With DFT-r2SCAN, we obtain for SrNiScSe3 (Cmcm, orthorhombic) an electric field gradient (EFG) V_zz at strontium nuclei of 2.09 ×10²¹ V/m², an asymmetry parameter η of the Sr EFG tensor of 0.43, a modulus of the strontium nuclear quadrupole coupling e²Qq/h of 15.4 MHz, a max. NQR freq. (Sr) of 2.53 MHz, an electric field gradient (EFG) V_zz at nickel nuclei of 10.0 ×10²¹ V/m² and an asymmetry parameter η of the Ni EFG tensor of 0.29. Calculations on CuSc2NpO8 (C2/m) with r²SCAN+U (remark: Its Cu is formally divalent, but has no moment here. Opposed spins weren't tried, and may lie lower and have a far wider gap, so this state and its values may be false) yield an average QTAIM charge of Cu of 1.33 e, an average QTAIM charge of Sc of 2.13 e, an average QTAIM charge of Np of 2.98 e and an average QTAIM charge of O of -1.07 e. With DFT-r2SCAN, we obtain for CuZrF6 (C2/m, monoclinic) an energy offset ΔE to the next same-spin valence band of 0.85 eV. With r²SCAN+rVV10, we obtain for C5H11NO5S (P-1, triclinic) an E_f of -0.5 eV atom⁻¹.